At the PBEsol on HSE06 geometries level, C on B's site next to S on N's site in BN (F-43m) (charge +1, spin 1/2, about C3v symmetry) shows a net spin on all the B atoms of 0.26 electrons, a net spin on all the C atoms of 0.41 electrons, a net spin on all the N atoms of 0.16 electrons and a net spin on all the S atoms of 0.17 electrons.